## low-density amorphous InGaZnO4 (4.75 g/cm³), O atom (bonded to 2 In, 1 Ga and 1 Zn; 3.92 Å from the defect) at interstitial H (charge -1; as a hydroxyl; nearest metals In at 2.5 Å, Zn at 2.6 Å, In at 2.8 Å, Zn at 2.8 Å and Zn at 2.8 Å)
r²SCAN results
remark: not checked against measurements; a learned potential made the glass; metals trap two of the electrons, and in HSE06 such forms are almost never as stable as charge +1; includes a lasting rearrangement of the glass; without the cell's charged background, about 0.2 eV higher per unit of positive charge; with the core hole its sign may differ
initial-state O 1s binding-energy shift (relative to its element's mean in the defect-free film): -0.52 eV
initial-state O 1s binding-energy shift (relative to the same atom without the defect): -0.47 eV